Calculated properties

Within AM05, LaZr3Al8 (P3m1, trigonal) is found to have an electronic density of states near the Fermi level (within about 0.4 eV) of 0.437 states/eV per atom. La6As2PSb3 (C2/m, monoclinic) was studied in HSE06, where its electronic density of states near the Fermi level (within about 0.4 eV) equals 0.095 states/eV per atom. CaYRh2 (Cmmm, orthorhombic) was studied in HSE06, where its electronic density of states near the Fermi level (within about 0.4 eV) equals 0.293 states/eV per atom. Within rev-vdW-DF2, InGa4AlNSb5 (Cm) is found to have an electronic density of states near the Fermi level (within about 0.4 eV) of 0.163 states/eV per atom. Within r2SCAN+rVV10, Ti6ReMoNi4 (I4/mmm) is found to have an electronic density of states near the Fermi level (within about 0.4 eV) of 0.967 states/eV per atom. Within r2SCAN, Sc3Ti3Ru2Al4 (I4/mmm, tetragonal) is found to have an electronic density of states near the Fermi level (within about 0.4 eV) of 0.729 states/eV per atom. La2Pt2SbAs (C2/m) was studied in optB86b-vdW, where its electronic density of states near the Fermi level (within about 0.4 eV) equals 0.405 states/eV per atom. AuCu4InSn2 (Pmm2, orthorhombic) was studied in PBEsol, where its electronic density of states near the Fermi level (within about 0.4 eV) equals 0.413 states/eV per atom and its highest phonon frequency at q = 0 for the cell used in the calculation equals 247.7 cm⁻¹. NbAl (Pnma) was studied in AM05, where its electronic density of states near the Fermi level (within about 0.4 eV) equals 0.581 states/eV per atom. Within PBEsol, ZrNbMoN3 (P-3m1, trigonal) is found to have an electronic density of states near the Fermi level (within about 0.4 eV) of 0.402 states/eV per atom, a polycrystalline shear modulus in the Voigt-Reuss-Hill approximation of 160.5 GPa, a Hill-averaged Young's modulus of 411.9 GPa, an elastic constant C11 of 549.9 GPa, an elastic constant C12 of 208.3 GPa and an elastic constant C13 of 188.1 GPa. Within r2SCAN+rVV10, LaCoGe (P4/nmm) is found to have an electronic density of states near the Fermi level (within about 0.4 eV) of 0.658 states/eV per atom, a spin polarization around the Fermi energy of -15.10 % and a maximum site-projected spin moment of 1.415 μ_B. Within vdW-DF-cx, Pb2PtSeS2 (C2/c, monoclinic) is found to have an electronic density of states near the Fermi level (within about 0.4 eV) of 0.346 states/eV per atom.